According to r²SCAN shifted to the HSE06 gap, CsNa3Pa4O12 (space group Im-3) has an onset of direct absorption at 10 per μm of 5.69 eV, a direct absorption at 589 nm of 0.00 per μm and an efficiency of an ideal solar cell 0.5 μm thick by direct absorption of 0.0 %. At the r²SCAN shifted to the HSE06 gap level, K2AgAuF6 (space group I4/mmm, tetragonal) shows an onset of direct absorption at 10 per μm of 1.16 eV and an efficiency of an ideal solar cell 0.5 μm thick by direct absorption of 27.0 %. According to r²SCAN shifted to the HSE06 gap, Na3AlP3O9N (space group P213, cubic) has an onset of direct absorption at 10 per μm of 8.84 eV, a direct absorption at 589 nm of 0.00 per μm and an efficiency of an ideal solar cell 0.5 μm thick by direct absorption of 0.0 %. According to r²SCAN shifted to the HSE06 gap, rubidium dodecahydro-closo-dodecaborate (space group Fm-3, cubic) has an onset of direct absorption at 10 per μm of 7.64 eV, a direct absorption at 589 nm of 0.00 per μm and an efficiency of an ideal solar cell 0.5 μm thick by direct absorption of 0.0 %. At the r²SCAN+U shifted to the HSE06 gap level, Ra2CrTaO6 (space group Fm-3m, cubic) shows an onset of direct absorption at 10 per μm of 5.32 eV, a direct absorption at 589 nm of 0.00 per μm and an efficiency of an ideal solar cell 0.5 μm thick by direct absorption of 0.0 %. At the r²SCAN+rVV10 shifted to the HSE06 gap level, C6N2Se2S2Cl2 (space group P21/c) shows an onset of direct absorption at 10 per μm of 1.19 eV and an efficiency of an ideal solar cell 0.5 μm thick by direct absorption of 28.5 %. According to r²SCAN shifted to the HSE06 gap, Na6PdF8 (space group Fm-3m, cubic) has an onset of direct absorption at 10 per μm of 6.79 eV, a direct absorption at 589 nm of 0.00 per μm and an efficiency of an ideal solar cell 0.5 μm thick by direct absorption of 0.0 %. At the r²SCAN+U+rVV10 shifted to the HSE06 gap level, Cs2MnGeBr6 (space group Fm-3m, cubic) shows an onset of direct absorption at 10 per μm of 3.46 eV, a direct absorption at 589 nm of 0.00 per μm and an efficiency of an ideal solar cell 0.5 μm thick by direct absorption of 3.7 %. At the r²SCAN+rVV10 shifted to the HSE06 gap level, ordered BaBr1.5Cl0.5 (space group Pn-3m, cubic) shows an onset of direct absorption at 10 per μm of 6.48 eV, a direct absorption at 589 nm of 0.00 per μm and an efficiency of an ideal solar cell 0.5 μm thick by direct absorption of 0.0 %. At the r²SCAN+rVV10 shifted to the HSE06 gap level, Cs2AgPmCl6 (space group Fm-3m, cubic) shows an onset of direct absorption at 10 per μm of 5.98 eV, a direct absorption at 589 nm of 0.00 per μm and an efficiency of an ideal solar cell 0.5 μm thick by direct absorption of 0.0 %. According to r²SCAN+rVV10 shifted to the HSE06 gap, Cs2LiCmAt6 (space group Fm-3m, cubic) has an onset of direct absorption at 10 per μm of 4.53 eV, a direct absorption at 589 nm of 0.00 per μm and an efficiency of an ideal solar cell 0.5 μm thick by direct absorption of 0.9 %. At the r²SCAN+U shifted to the HSE06 gap level, thallous cobaltinitrite (space group Fm-3, cubic) shows an onset of direct absorption at 10 per μm of 3.27 eV, a direct absorption at 589 nm of 0.00 per μm and an efficiency of an ideal solar cell 0.5 μm thick by direct absorption of 3.5 %.